DFT results

HSE run on Pb2TiSe2S2 in Fmm2, at the lattice parameters of Cd2TiSe2S2 finished: density of states within about 0.2 eV of the Fermi energy = 0.047 states/eV per atom
r²SCAN run on InSnSb2 in Cmmm finished: density of states within about 0.2 eV of the Fermi energy = 0.578 states/eV per atom, Fermi velocity averaged over the Fermi surface = 8.412 10⁵ m/s
DFT-LDA run on NbTaSnSe6 in P3m1 finished: density of states within about 0.2 eV of the Fermi energy = 0.456 states/eV per atom
r²SCAN run on MoCo3 in I4/mmm, at the lattice parameters of MoPt3 (remark: doubtful) finished: density of states within about 0.2 eV of the Fermi energy = 0.945 states/eV per atom, Fermi velocity averaged over the Fermi surface = 2.501 10⁵ m/s, spin polarisation in the vicinity of the Fermi level = -27.58 %, maximum spin magnetic moment on a single atom = 1.859 Bohr magnetons
vdW-DF run on MgYAu2 in P63/mmc finished: density of states within about 0.2 eV of the Fermi energy = 0.639 states/eV per atom
r²SCAN run on Hf2GaSb3 in P-4m2, at 3 gigapascals finished: density of states within about 0.2 eV of the Fermi energy = 0.328 states/eV per atom
HSE run on Zr4N2AsSb in P-6m2 finished: density of states within about 0.2 eV of the Fermi energy = 0.299 states/eV per atom
BEEF-vdW run on Ti2GaN in R-3m finished: density of states within about 0.2 eV of the Fermi energy = 0.459 states/eV per atom, Fermi velocity averaged over the Fermi surface = 3.065 10⁵ m/s, Drude ħω_p (rms average over x, y and z) = 3.517 eV, ω_p (basal plane) = 3.501 eV, Drude plasma frequency for light polarized along c = 3.549 eV, orientationally averaged ρλ figure of merit = 15.87 10⁻¹⁶ Ω m²
AM05 run on Hf3Sn in Pm-3m finished: density of states within about 0.2 eV of the Fermi energy = 0.995 states/eV per atom, Fermi velocity averaged over the Fermi surface = 3.096 10⁵ m/s
HSE12+SOC run on Nb5Mn in Cmmm (remark: doubtful: it relaxed to a cell whose proportions differ from the given one's by over 8%) finished: density of states within about 0.2 eV of the Fermi energy = 0.677 states/eV per atom
GGA-PBEsol run on Sc2Ru3Pt in R-3m finished: density of states within about 0.2 eV of the Fermi energy = 0.730 states/eV per atom, Voigt–Reuss–Hill shear modulus = 79.76 GPa, aggregate Young's modulus Y (VRH) = 212.1 GPa, elastic constant C11 = 320.5 GPa, elastic constant C12 = 191.7 GPa, elastic constant C13 = 124.9 GPa
r²SCAN run on VW in Pm-3m finished: density of states within about 0.2 eV of the Fermi energy = 0.819 states/eV per atom, Fermi velocity averaged over the Fermi surface = 5.782 10⁵ m/s, Drude ħω_p (rms average over x, y and z) = 7.819 eV, orientationally averaged ρλ figure of merit = 5.675 10⁻¹⁶ Ω m²